HgCdSTe (space group R3m, No. 160), Bi_Te defect, sublattice concentration 1/7; HSE06 hybrid DFT; calculated gap between filled and empty levels: 0.000 eV; largest spin moment on one atom: 0.212 μB
Pd5PtGe3 (space group Amm2); PET-OMAD-S (machine-learned potential); shear modulus (Hill average): 37.31 GPa; Young's modulus (Hill average): 104.4 GPa; highest zone-centre vibration of the computed cell: 243.7 cm⁻¹; energy of mixing from Pd2Ge and Pt2Ge in the P-62m structure: -0.031 meV/atom
delta-TiN, (110)-oriented surface, thickness t = 7.4 Å; PET-OMAD-S (machine-learned potential); surface energy: 3.04 J/m²
B20 BeAu, Ag_Au defect, sublattice concentration 1/16; r2SCAN meta-GGA (remark: doubtful); density of states within about 0.4 eV of the Fermi level: 0.209 states/eV per atom
PtLi2 (space group P6/mmm, No. 191); PBE+SOC; density of states within about 0.2 eV of the Fermi level: 0.243 states/eV per atom; mean Fermi velocity: 7.492 10⁵ m/s
Bi2Te2S (space group R-3m, No. 166), 2D sheet, 3-layer; HSE06@PBE; electron affinity: 4.45 eV
BaSeS (space group Cc); GGA-PBEsol; shortest distance between two atoms: 2.287 Å
Zn2GeO4 (space group I-42d, No. 122); GGA-PBE; calculated band gap: 2.05 eV [experiment: Zn2GeO4 (R-3): band gap = 4.68 eV]